Within r²SCAN, tetragonal ScMgPdPt (P4mm) is found to have a Drude plasma frequency of 6.16 eV, a square root of the mean-square Fermi velocity of 7.78 ×10⁵ m/s and a product of electrical resistivity ρ and carrier mean free path λ of 10.7 ×10⁻¹⁶ Ω m². Within r²SCAN, perovskite-type TmRh₃B is found to have a ΔEf of -0.89 eV atom⁻¹. rhombohedral Sr₃Cr(BO₃)₃ (R-3) was studied in r2SCAN+U, where its avg. Bader charge (Sr) equals 1.65 e, its avg. Bader charge (Cr) equals 1.92 e, its avg. Bader charge (B) equals 2.40 e and its avg. Bader charge (O) equals -1.56 e. Within r²SCAN, orthorhombic Sc₅In (Cmmm) is found to have a n(Sc 3d) per atom summed over filled states of 1.8, a DOS-weighted average of E − EF over occupied Sc 3d states of -1.01 eV, a n(In 5s) per atom summed over filled states of 1.3, a DOS-weighted average of E − EF over occupied In 5s states of -5.84 eV, a n(In 5p) per atom summed over filled states of 2.9 and a DOS-weighted average of E − EF over occupied In 5p states of -1.93 eV.